Calculated properties

Formula	Space group	Case	Theory	Remark	Result
diamond-cubic germanium	-	substitutional In impurity, defects of charge -1 at 1 × 10²⁰ cm⁻³, no scattering by free electrons or holes	PBEsol (partly with r2SCAN force constants) + T-matrix and Boltzmann transport	the same calculation in r2SCAN missed its lab check on dopants that give free carriers; the host's gap nearly or wholly closes in this functional	mode-averaged phonon scattering rate at 0.5 THz due solely to defect-induced mass disorder 0.0049 ns⁻¹; mode-averaged phonon scattering rate at 1 THz due solely to defect-induced mass disorder 0.10 ns⁻¹; mode-averaged phonon scattering rate at 1.5 THz due solely to defect-induced mass disorder 1.3 ns⁻¹; mode-averaged phonon scattering rate at 2 THz due solely to defect-induced mass disorder 9.6 ns⁻¹; mode-averaged phonon scattering rate at 3 THz due solely to defect-induced mass disorder 6.6 ns⁻¹; mode-averaged phonon scattering rate at 4 THz due solely to defect-induced mass disorder 2.5 ns⁻¹
gaseous BH(PH3)	-	name: hydrido(phosphine)boron	binary-encounter-Bethe (BEB) theory on Hartree-Fock orbitals with an ωB97M-V threshold	not checked against measurements	total ionization cross section at an incident electron energy of 8 eV 0.143 Å²; total ionization cross section at an incident electron energy of 10 eV 0.741 Å²; total ionization cross section at an incident electron energy of 12 eV 1.32 Å²; total ionization cross section at an incident electron energy of 15 eV 2.11 Å²; total ionization cross section at an incident electron energy of 20 eV 3.79 Å²; total ionization cross section at an incident electron energy of 30 eV 6.01 Å²
gas-phase reaction Ga(NCO)3 → Ga(NCO)2 + NCO	-	-	CCSD(T)//PBE0-D3(BJ)	not checked against measurements	bond dissociation enthalpy, ΔH_298 416.9 kJ/mol
OH-terminated α-cristobalite SiO2(101), 4.9 single SiOH/nm²	-	reaction O-Mo(NtBu)2(NMe2)* → O-MoH(NtBu)2* + MeN=CH2 (β-hydride elimination; following O-H* + Mo(NtBu)2(NMe2)2 → O-Mo(NtBu)2(NMe2)* + HNMe2; the grafted Mo is bonded to one O of the surface), surface supercell of 1.63 nm²	rev-vdW-DF2//r2SCAN+rVV10	not checked against measurements	energy of reaction to the separated products 2.23 eV; reaction energy including product desorption, at the best site found 2.03 eV; ΔEr to the adsorbed product state, prior to desorption 1.64 eV; E_des of the gaseous product 0.59 eV
clean ruthenium (0001) surface	-	reaction [C5H9O2]* + Ru(EtCp)2 → EtCp* + [C5H9O2]Ru(EtCp)* (Ru(EtCp)2 = bis(ethylcyclopentadienyl)ruthenium) at a full inhibitor layer of pivalic acid (bound by tBuCOOH → C5H9O2* + ½ H2; 3.8 per nm²), 1.57 nm² surface unit cell, gas-phase pressure of 10 Pa	transition-state theory on r2SCAN+rVV10	not checked against measurements; from a constrained structure, not a true saddle; the final products' energy is unknown; with estimated vibrations	log10 of the site-normalised net rate (s⁻¹) at 150 °C, parallel reactions not considered -53.3; log10 of the site-normalised net rate (s⁻¹) at 250 °C, parallel reactions not considered -43.5; log10 of the site-normalised net rate (s⁻¹) at 350 °C, parallel reactions not considered -36.7
T-phase (P42/nmc) HfO2 (100) film with 3 layers of metal ions and vacuum on both sides	-	clean slab, indexed to a 3.6 × 3.6 × 5.2 Å bulk cell	r2SCAN+rVV10	not checked against measurements; the film left that phase as it relaxed, and what it became depends on the search	average bond distance in metal layer 1 counting inward from the surface (mean of top and bottom) 2.070 Å; average bond distance in metal layer 2 counting inward from the surface (mean of top and bottom) 2.097 Å
0.5 ML O(3-fold hollow)/Mo(110)-(2×1)	-	N atom (bonded to 2 C and Zr, and to Mo of the surface) of intact adsorbed Zr(NMe2)4, surface coverage 0.89 nm⁻²	r2SCAN ΔSCF on r2SCAN+rVV10 geometries	its lab check passed, but had no case like this; partly dissociated, with a bond stretched by over 18%	binding energy Eb of the nitrogen 1s level with respect to the Fermi energy after calibration to one experimental line 398.14 eV
a-In–Ga–Zn–O with cation ratio In:Ga:Zn = 1:3:2	-	In atom (neighbours O at 2.04, 2.08, 2.08 and 2.14 Å; H at 2.17 Å; nearest metal Ga at 3.10 Å; 2.17 Å from the defect) at interstitial H (charge 0; as H on metal; nearest metals Zn at 1.6 Å, In at 2.2 Å, Ga at 2.5 Å, Ga at 3.1 Å and Ga at 3.2 Å)	HSE06 on r2SCAN geometries	a learned potential made the glass; the structure isn't a minimum in HSE06; this form is never the stable one in HSE06	spin-up minus spin-down s-electron count in the atomic PAW sphere -0.003 electrons; p-projected spin density integrated over the atomic PAW sphere -0.003 electrons; l = 2 spin population in the atom's PAW augmentation sphere 0.002 electrons
HfCu2P2	#164	at the r2SCAN equilibrium geometry	r2SCAN + Boltzmann transport with a constant mean free path	this method missed its lab check; the mean Hall coefficient's sign depends on the scattering that is assumed; the bands' parts of the mean Hall coefficient nearly cancel, so unequal scattering could change even its sign	normal Hall coefficient at 295 K (low field along a, negative for n-type conduction) -9.16 ×10⁻¹⁰ m³/C; low-field ordinary Hall coeff. (295 K, B ∥ c, n-type negative) 11.8 ×10⁻¹⁰ m³/C; ordinary Hall coefficient R0 in the weak-field limit at 295 K, averaged over directions (negative for electron-like carriers) -2.16 ×10⁻¹⁰ m³/C
an isolated pair of neutral Pd and Cd atoms	-	lowest electronic state found, head-on collision, by centre-of-mass energy	scalar-relativistic Hartree-Fock	not checked against measurements	classical turning point at 1000 eV 0.706 Å; classical turning point at 3000 eV 0.509 Å
reaction AlH3Cl* + TiCl3* → TiHCl3* + AlH2Cl* on the Al-terminated Al3Ti(110) surface	-	-	RPBE//rev-vdW-DF2	the saddle is only one stage's, and another may be higher; DFT didn't follow the whole path	activation barrier with respect to the separately adsorbed reactants 0.71 eV
adlayer of Cp on Si-terminated Mo3Si(110)	-	A = 1.35 nm²	r2SCAN+rVV10//rev-vdW-DF2	not checked against measurements	average formation energy per adsorbed species at 5.2 per square nanometre, relative to CH4 and H2 in the gas phase 6.64 eV; average formation energy per adsorbed species at 5.9 per square nanometre, relative to CH4 and H2 in the gas phase 6.83 eV
InCl3 + CH3OH → In(CH3O)Cl2 + HCl (gas-phase protonolysis)	-	-	collision-limit rate theory on PW6B95-D3(BJ)//ωB97X-D3(BJ)	the same calculation in ωB97M-V missed its lab check on rates; no saddle was found, and the real rate may be far lower	log10 of an upper bound on the high-pressure-limit rate coefficient in cm³ molecule⁻¹ s⁻¹ at 100 °C -20.8; log10 of an upper bound on the high-pressure-limit rate coefficient in cm³ molecule⁻¹ s⁻¹ at 200 °C -18.4; log10 of an upper bound on the high-pressure-limit rate coefficient in cm³ molecule⁻¹ s⁻¹ at 300 °C -16.8; log10 of an upper bound on the high-pressure-limit rate coefficient in cm³ molecule⁻¹ s⁻¹ at 400 °C -15.6
gas-phase abstraction Ir(EtCp)(chd) + H → Ir(cyclo[CH2CHCHCHCHCH])(EtCp) + H2	-	chd: 1,3-cyclohexadiene	transition-state theory with Eckart tunneling on r2SCAN-D4//ωB97X-D3(BJ)	not checked against measurements	log10 k at 100 °C (high-pressure limit, k in cm³ molecule⁻¹ s⁻¹) -9.5; log10 k at 200 °C (high-pressure limit, k in cm³ molecule⁻¹ s⁻¹) -9.8; log10 k at 300 °C (high-pressure limit, k in cm³ molecule⁻¹ s⁻¹) -9.9; log10 k at 400 °C (high-pressure limit, k in cm³ molecule⁻¹ s⁻¹) -10.0
amorphous In2O3	-	O atom (bonded to 4 In; 3.16 Å from the defect) at an O vacancy holding one H (charge +1; as H on metal; the missing O was bonded to 3 In; nearest metals In at 1.9 Å, In at 2.0 Å, In at 2.9 Å, In at 3.6 Å and In at 3.7 Å)	HSE06 on r2SCAN geometries	such values missed their lab check; a learned potential made the glass; the sign means little, as η is near 1	nuclear quadrupole coupling constant C_Q of ¹⁷O -2.99 MHz
gaseous RuF	-	name: ruthenium monofluoride	r2SCAN-D4//ωB97X-D3(BJ)	not checked against measurements; includes a large, rough spin-orbit shift; not a one-electron transition, so may not be a spectrum's first strong band	vertical electron affinity EA_v 1.41 eV; vertical detachment energy of the anion 1.55 eV
the gas-phase dissociative electron attachment e⁻ + iPr-fmd → (CH3)2CHNCHN⁻ + iPr	-	parent molecule: the neutral radical of the N,N'-diisopropylformamidinato ligand	B2GP-PLYP-D3(BJ)//ωB97X-D3(BJ)	not checked against measurements	0 K thermochemical limit for the reaction 1.21 eV
gas-phase dissociation Co(SiH3)(CO)2⁺ (rearranged) → Co(CO)2⁺ + SiH3	-	-	ωB97M-V//ωB97X-D3(BJ)	not checked against measurements	D(0 K) 1.62 eV
a Si dangling bond (backed by three Si) near the interface of SiO2 on Si0.75Ge0.25(001) strained to Si	-	0.8 Å into the Si0.75Ge0.25 from interface 2, total charge 0, reaction: Si• + HCl → Si-Cl + H	r2SCAN + transition-state theory with a kT/h prefactor	one path at one site in one model; the released atom ends up bonded, not free; not checked against measurements	base-10 logarithm of the zero-point-corrected forward rate in s⁻¹ at 125 °C 10.0; base-10 logarithm of the zero-point-corrected forward rate in s⁻¹ at 400 °C 11.4; zero-point-corrected log10 of the reverse reaction rate in s⁻¹ at 125 °C -1.2; zero-point-corrected log10 of the reverse reaction rate in s⁻¹ at 400 °C 4.8
Si(111) whose top-layer Si atoms each carry one Cl	-	etch step H(g) → H (on its neighbour Si), with none of the surface's bonds parted (the first reaction of H• near the Si-Si back bond of (*Si)3SiCl), cell area 1.15 nm²	HSE06-D3(BJ)//r2SCAN+rVV10 with a CCSD(T) cluster correction	this method missed its lab check on barriers; another bond may react more easily; semilocal DFT tends to lower or remove radicals' barriers; the saddle may be that of another motion	intrinsic activation energy (relative to the adsorbed reactant) 0.26 eV; transition state energy with respect to the separated reactants 0.25 eV; reverse activation energy 0.37 eV; largest cumulative energy rise between any state and a later one on the reaction pathway 0.26 eV
bare Mo(110) surface relative to amorphous SiO2 with 4.1 OH nm⁻²	-	initial uptake of Mo(CO)6 after the inhibitor butylphosphonic acid (100 Pa; a layer with a one-molecule gap in each cell wherever it stays), precursor partial pressure 10 Pa	transition-state theory on rev-vdW-DF2//r2SCAN+rVV10 (no better than guessing on published processes)	this method missed its lab check on sticking probabilities; first steps on ideal surfaces, not a film's selectivity; one patch of a glass that a learned potential made; the slab has a lower form; this approach missed its lab check on selectivity; uptake on Mo(110) may be too low; uptake on SiO2 may be too high	lg of the substrate-to-substrate uptake rate ratio, Mo(110) divided by SiO2, T = 150 °C -63.3; lg of the substrate-to-substrate uptake rate ratio, Mo(110) divided by SiO2, T = 250 °C -51.8
gas-phase dissociation Ge(CH2SiMe3)Cl3⁺ → Ge(CH2SiMe3)Cl2 + Cl⁺	-	-	ωB97M-V//ωB97X-D3(BJ)	not checked against measurements	D(0 K) 7.42 eV
low-density amorphous InGaZnO4 (5.24 g/cm³)	-	O atom (bonded to 3 In and 1 Zn; 3.48 Å from the defect) at interstitial H (charge +1; as a hydroxyl; nearest metals Ga at 2.3 Å, Zn at 2.6 Å, In at 2.6 Å, Zn at 3.1 Å and Zn at 3.4 Å)	r²SCAN	such values missed their lab check; a learned potential made the glass	nuclear quadrupole coupling constant C_Q of ¹⁷O -1.76 MHz; quadrupole asymmetry parameter η 0.72
GaN (wurtzite), Gd content 16.7% of cation sites	-	(0001) thin film, in-plane biaxial strain -2%, one Ga40Gd8N48 quasirandom supercell, homogeneous ferroelectric switching along the path through the planar h-BN-like configuration	DFT-LDA	not checked against measurements	activation barrier for ferroelectric switching 533.0 meV per formula unit; energy difference between the reversed and initial states at fixed dopant positions 5.8 meV per formula unit
adsorbate-free Rh(111)	-	Ti atom (bonded to 4 Cl, and to Rh of the surface) of intact adsorbed TiCl4, surface coverage 1.01 nm⁻²	RPBE ΔSCF on r2SCAN+rVV10 geometries	not checked against measurements; less sure for a transition metal in a compound	EB(Ti 2p3/2) + Φ(adsorbate-free surface) − EB(Ti 2p3/2 of Ti bonded to 4 Cl in gas-phase TiCl4) -4.80 eV
MgO in the rock-salt structure	-	film orientation: (111), biaxial strain: -2%, SG: R-3m	DD-PBE0 on r2SCAN+rVV10 geometries	not checked against measurements	theoretical bandgap 8.44 eV
gas-phase dissociative ionization e⁻ + GaH(NMe2) → Ga(NMe2) + H⁺ + 2 e⁻	-	-	CCSD(T)//ωB97X-D3(BJ)	not checked against measurements	0 K thermochemical limit for the reaction 14.91 eV
w-aluminium nitride	-	As substitutional on Al, charge -1, spin 1/2, about Cs symmetry, nucleus: N with 4 Al at 1.88 to 1.90 Å, 3.33 Å from the atom with the most spin, mean of 2 alike	HSE	this charge is never the stable one	p-projected spin magnetization within the atom's PAW sphere 0.009 electrons
Mn(EtCp)2 adsorbed on hydroxylated α-Al2O3(0001), with 15.3 bridging OH per nm²	-	associative (non-dissociative) adsorption at 0.73 nm⁻²	r2SCAN+rVV10	-	minimum nonbonded Mn(ads)···H(surf) distance 2.96 Å; largest change in manganese-carbon bond length on adsorption 0.200 Å; maximum change in C–C bond length upon adsorption 0.013 Å
3-layer MoSe2 with AbA BcB CaC stacking	-	stacking sequence read from the bottom up, capital letters denote anions	HSE06 on r2SCAN+rVV10 geometries	not checked against measurements	change in average atomic-site electrostatic potential from layer 1 to layer 2 (numbered from the bottom up) -38.8 mV; change in average atomic-site electrostatic potential from layer 2 to layer 3 (numbered from the bottom up) -54.1 mV
gaseous In(SiCl2F)F2	-	-	ωB97X-D3(BJ)	-	μ_tot 3.25 D
a-GaZnO (Ga:Zn = 1:2)	-	Ga atom (neighbours O at 1.85, 1.86 and 1.93 Å; H at 1.54 Å; nearest metal Zn at 3.15 Å; 1.54 Å from the defect) at an O vacancy holding one H (charge +1; as H on metal; the missing O was bonded to 2 Ga and 2 Zn; nearest metals Ga at 1.7 Å, Zn at 2.5 Å, Zn at 2.7 Å, Zn at 3.4 Å and Ga at 3.6 Å)	HSE06 ΔSCF on r2SCAN geometries	not checked against measurements; a learned potential made the glass; includes a lasting rearrangement of the glass; without the cell's charged background, about 0.2 eV higher per unit of positive charge	Ga 2p binding energy relative to the average for gallium in the defect-free film 0.17 eV